Compound, Symmetry, Method, Remark, E_form [eV/atom]
ordered CdSe0.6Te0.4, "Imm2, no. 44", r²SCAN, -, -0.67
TaRuCoAl, "P4mm, no. 99", r²SCAN, -, -0.48
BaFe2Sb2, "I4/mmm, no. 139", PET-OMat-S (machine-learned potential), not the ground state, -0.21
Ti3AlN, "P4/mbm, no. 127", HSE, doubtful: it includes the strain energy of another functional's geometry, -1.01
zinc gallate spinel, -, RPA@r2SCAN, -, -2.08
HfPt5Al4, P4/mmm, DFT-LDA, doubtful: it includes the strain energy of another functional's geometry, -0.97
HfTiOS, "P63mc, no. 186", GGA-PBEsol, -, -1.88
Al3NbO7, "Cmcm, no. 63", GGA-PBEsol, -, -2.62
Sc2SSeTe, P21/m, DFT-LDA, doubtful: it includes the strain energy of another functional's geometry, -1.60
SrYPt2Ga2, P-3m1, AM05, -, -0.92
Cu2CdGeTe4, I-42m, MS0, -, -0.18
Ag3AuInSn, "P3m1, no. 156", DFT-LDA, doubtful: it includes the strain energy of another functional's geometry, 0.03
Cs5RbCl2Br4, C2/m, MACE-MPA-0 (machine-learned potential), -, -1.96
Sr2ZnGa3Al4, P-4m2, vdW-DF-C09, -, -0.40
Ga3PSb2, Imm2, PET-OMat-S (machine-learned potential), -, -0.20
AuPS2, "Cm, no. 8", DFT-LDA, -, -0.20